Calculated properties

Calculations on reacted SiH(NMe2)3 (split into C6H18N3Si (on Ru) and H (on Ru)) on clean Ru(0001) surface (0.99 nm⁻² coverage) with r2SCAN on r2SCAN+rVV10 geometries (remark: other products may be lower) yield a post-adsorption work function φ of 3.45 eV.